First-principles data

Within DFT-HSE06, In4Al3N2Sb5 (R3m) is found to have a formation energy per atom of 0.11 eV per atom.